Computed values

Within r²SCAN, UBaNa2OS4 (Pm) is found to have a volume of 23.4 Å³/atom.
Within r²SCAN, K3Pd6B2 (R-3m) is found to have a volume of 20.2 Å³/atom.
WFeP (Pnma) was studied in r²SCAN, where its volume equals 11.9 Å³/atom.
Li4Cu2SbAs (I-42d) was studied in r²SCAN, where its volume equals 14.4 Å³/atom.
Within r²SCAN, IrRhTh2P2 (Imm2) is found to have a volume of 20.0 Å³/atom.
Within r²SCAN, Ti7Rh9 (Cmm2) is found to have a volume of 14.6 Å³/atom.
Within r²SCAN, Ga3In6Pt2K (P6/mmm) is found to have a volume of 22.8 Å³/atom.
Within r²SCAN, Cu2CaSiSe4 (I222) is found to have a volume of 22.1 Å³/atom.